Simulation summary

chalcopyrite CuGaTe2 [I-42d, no. 122] was studied in PBE0, where its theoretical Eg equals 1.75 eV. In the lab, it shows a band gap of 1.18 eV (chalcopyrite).

Within LAK, HfGeO4 [Cmmm] is found to have a theoretical Eg of 2.50 eV.

chalcopyrite CuInSe2 [I-42d] (at 2 GPa) was studied in HSE06, where its theoretical Eg equals 0.70 eV. In the lab, CuInSe2 (chalcopyrite, I-42d) at ambient pressure shows a band gap of 1.04 eV (300 K).

Cd6SSe2Te3 [Cm, no. 8] ((001)-plane biaxial strain: -1.5%) was studied in PBEsol, where its theoretical Eg equals 0.15 eV.

Within HSE06, HgS [P63mc] is found to have a theoretical Eg of 0.45 eV. In experiments on HgS (red HgS, P3121), the band gap is 2.1 eV.

Cs2I9NaPb3 [P-3m1, no. 164] was studied in revPBE, where its theoretical Eg equals 1.51 eV.

CoNiO2 [R-3m, no. 166] (uniaxial strain ε = -0.75% along [0001]) was studied in PBEsol, where its theoretical Eg equals 0.00 eV.

GaN4ScY2 [R-3m, no. 166] (-4.5% strain along [1-100], no Poisson relaxation) was studied in r2SCAN, where its theoretical Eg equals 0.88 eV.

Within r2SCAN, TaWN2 [Cm] (on the lattice of TaNbN2) is found to have a theoretical Eg of 0.00 eV.

CoMo2NiSi2 [R-3m, no. 166] (uniaxial strain ε = -1.5% along [11-20]) was studied in PBEsol, where its theoretical Eg equals 0.00 eV.

Within revPBE, LiPt2 [Fd-3m, no. 227] is found to have a theoretical Eg of 0.00 eV.

Within PBE, BiNaSe2 [R-3m, no. 166] (lattice parameters set to AgBiSe2 values) is found to have a theoretical Eg of 1.01 eV.

Within HSE06@PBE, WMoTe4 [P-6m2] is found to have a theoretical Eg of 1.15 eV.

Na3O4V [I-42m, no. 121] was studied in GW (G0W0 from PBE), where its theoretical Eg equals 6.24 eV.

Within LAK, La2AuAlSe5 [P3m1] (remark: doubtful: so small a gap may close between the k-points) is found to have a theoretical Eg of 0.07 eV.

Cd3SSeTe [P3m1] was studied in HSE06, where its theoretical Eg equals 0.56 eV.